First-principles data

According to PBE, Al1 N3 Sc1 Y1 (space group Imm2) has a calculated smallest valence-to-conduction band gap at the same k-point of 1.149 eV.
According to PBE, O6 Si2 Ti1 (space group C222) (on the lattice of SnSi2O6) has a calculated smallest valence-to-conduction band gap at the same k-point of 3.912 eV.